* annealed fcc Ir(111) surface with 12.7 randomly deposited O atoms per nm², average of 2 samples, 102 Å² surface supercell: r2SCAN + Boltzmann transport (remark: this method missed its lab check; some of the deposited atoms didn't stay) degree of diffuse electron scattering, 1 - p (0 when purely specular) 0.904, one surface's contribution to (ρ − ρ0)d in a thick film 5.30 μΩ cm nm